DFT results

crystal & symmetry & system & method & remark & result & experiment \\
\hline
CsScO2 & P4/nmm, #129 & - & r2SCAN-L & - & theoretical smallest direct gap 3.695 eV & - \\
Ag2CdGeSe4 & I-42m, #121 & lattice parameters set to Ag2CdSnSe4 values & r2SCAN & - & theoretical smallest direct gap 0.173 eV & - \\
Mg2CdZnSe4 & P-4m2 & -2% biaxial strain in the (110) plane & PBEsol & - & theoretical smallest direct gap 1.530 eV & - \\
chalcopyrite zinc tin arsenide & - & - & PBE0 & - & theoretical smallest direct gap 1.241 eV & band gap 0.7 eV \\
Cd2ZnTe3 & P3m1, #156 & - & HSE06 & - & theoretical smallest direct gap 1.573 eV & - \\
MgY2O4 & Imma & - & vdW-DF-cx & - & theoretical smallest direct gap 3.643 eV & - \\
YRhTe & F-43m & - & r2SCAN0 & - & theoretical smallest direct gap 1.733 eV & - \\
SnGe3Se3Te & Pm, #6 & biaxially strained by -2.4% in the (001) plane & MS1 & doubtful: the gap is so narrow that the bands may be crossed or inverted & theoretical smallest direct gap 0.416 eV & - \\
CaCdAsH & P6_3mc, #186 & - & GW (G0W0 from HSE06) & - & theoretical smallest direct gap 2.324 eV & - \\
InGaAl2P4 & Amm2, #38 & - & HSE06 & - & theoretical smallest direct gap 2.204 eV & - \\
BaBe2PAs & I4mm, #107 & - & HSE06 & - & theoretical smallest direct gap 0.810 eV & - \\
GaAl5SbAs5 & P3m1, #156 & - & HSEsol & - & theoretical smallest direct gap 0.899 eV; hole mass (harmonic mean over directions) 0.282 m_e & - \\
MgZn5O6 & C222, #21 & - & vdW-DF-cx & - & theoretical smallest direct gap 1.106 eV & - \\
Ba2SeH2 & I4/mmm, #139 & - & HSE06 & - & theoretical smallest direct gap 2.978 eV & - \\
LiY2AuO2Te2 & P-4m2 & +0.8% uniaxial strain along [100] & GW (G0W0 from HSE06) & - & theoretical smallest direct gap 2.364 eV & - \\
VMnAl2 & F-43m, #216 & - & HSE06 & - & theoretical smallest direct gap 0.669 eV & - \\